Computed values

According to r²SCAN, Cs2AuBi [Cmme] has a density ρ of 6.06 g/cm3, an E_hull (compound itself excluded from the hull) of 22 meV/atom and a cohesive energy of 2.29 eV/atom.